Calculated properties

| Crystal | Theory | Remark | Result |
|---|---|---|---|
| Y(0001)/rutile-structured IrO2(110) stack | r2SCAN+rVV10 | - | film–substrate separation 0.89 Å |
| Mg3Ti/amorphous HfSiO4 | r²SCAN | a learned potential made the glass; this method failed a lab check: effective work function on HfO₂ | eWF 3.736 eV |
| In0.9375Ga0.0625P0.25Sb0.75/InAs0.125Sb0.875 on In0.875Al0.125Sb(001) | HSE06 with spin–orbit coupling | a layer has next to no gap | conduction band lineup (second layer measured from the first layer) 0.043 eV; valence band lineup (first layer measured from the second layer) -0.004 eV; theoretical band gap Eg of the first layer -0.071 eV; theoretical band gap Eg of the second layer -0.031 eV |
| BaCu2O2(101)/MgO(100) | r2SCAN+rVV10 with HSE06 band edges | - | valence band lineup (film measured from the substrate) 1.47 eV; conduction band lineup (film measured from the substrate) -2.63 eV |